MgIn10Se10S6 (R3m) by DFT (r2SCAN) -> computed band gap 0.3 eV
Cu3Sc2InO6 (#193) by DFT (r2SCAN) -> density ρ 5.21 g/cm3, decomposition energy ΔEd (compound minus competing phases) 35 meV/atom, atomisation energy per atom 5.42 eV/atom